DFT results

Crystal & Space group & System & Functional & Remark & Result \\
\hline
TiMnFePt & Pmmm & - & DFT (r2SCAN) & doubtful & volume 14 Å³ per atom \\
IrRu3WSi5 & P4mm & - & MACE-MPA-0 (machine-learned potential) & without LO-TO splitting & highest zone-center phonon frequency 384 cm⁻¹ \\
Bi2SnAgTe4 & P2/m & - & DFT (LDA) & - & density of states within about 0.2 eV of the Fermi level 0.602 states/eV per atom \\
Sr3Ru2O7 & I4/mmm & -2% biaxial strain in the (110) plane & MACE-MPA-0 (machine-learned potential) & - & energy relative to the unstrained cell 7.374 meV/atom; mean in-plane stress, positive in tension -4.469 GPa \\